At the LDA level, Rb3K2CuAsP [R3m] shows a computed energy gap of 0.54 eV. According to HSE06, Ag2Sn2SiGeSe8 [#5] has a computed energy gap of 0.00 eV. According to PBEsol, TaWV2S8 [P3m1] has a computed energy gap of 0.00 eV. At the PBEsol level, CaAg2GeSSe3 [P1] shows a computed energy gap of 0.00 eV. Experiment gives ZrI2 (α (β-MoTe2 type), P21/m) a band gap of 0.1 eV (approximate, electrical). At the HSE06+D3(BJ) level, the zirconium iodide ZrI2 [#160] shows a computed energy gap of 0.96 eV. In the lab, unstrained Cu3AsSe4 (I-42m) shows a band gap of 0.88 eV (298 K). According to PBEsol, famatinite-type Cu3AsSe4 ((110) plane strained biaxially by +1.5%) has a computed energy gap of 0.00 eV. According to r2SCAN, In2Ga2BAs5 [#160] ((0001) plane strained biaxially by -3%) has a computed energy gap of 0.00 eV. According to HSE06+D3(BJ), Sn2Pt3S4Se6 [#156] has a computed energy gap of 0.00 eV.